First-principles data

- hexagonal TiNbC$_{2}$ (space group #186): PW91 calculated energy band gap 0.00 eV
- trigonal ordered Cd$_{0.25}$Zn$_{0.75}$O (space group #156), uniaxial strain ε = +3% along [0001]: PET-OMAD-S+D3(BJ) (machine-learned potential) lowest zone-centre optic mode frequency (negative when imaginary) 41.60 cm^-1
- orthorhombic ordered Ge$_{0.5}$Si$_{0.5}$O$_{2}$ (space group #65), uniaxial strain ε = +1% along [100]: DFT (PBEsol) static dielectric constant 12.5
- TlInSeTe (space group Ima2), +2% biaxial strain in the (010) plane: PET-OMAD-S (machine-learned potential) average volume per atom 30.2 Å3/atom